Compound	Symmetry	Case	Theory	Remark	Density of states within about 0.4 eV of the Fermi energy [states/eV per atom]
hexagonal CaNb6Sn6	No. 191	In replacing Sn (InSn) (site 1 of 3), 1 in every 12 substituted	r²SCAN+SOC	-	0.534
trigonal Ge10Si3C3	No. 156	neutral Si vacancy (VSi) (next to 4 Ge), supercell of 48 atoms	HSE06	doubtful: a label or description may not fit the structure that was computed	0.143
rhombohedral LiIrPb2O6	No. 146	Pt replacing Li (PtLi), 1 in every 4 substituted	GGA-PBEsol	-	0.429
tetragonal La2TaIr3Si4	No. 115	W replacing Ta (WTa), 1 in every 4 substituted	optB86b-vdW	-	0.627